First-principles data

B2 iron monosilicide, +1% biaxial strain parallel to (111) by hybrid DFT (HSE06) -> calculated band gap 0.00 eV; vs lab value: unstrained FeSi (B20, P213): band gap = 0.05 eV (at low temperature, approximate)
orthorhombic MgLuAlO4 (Imma, #74), +1% uniaxial deformation along [010] by hybrid DFT (HSE06) -> calculated band gap 4.96 eV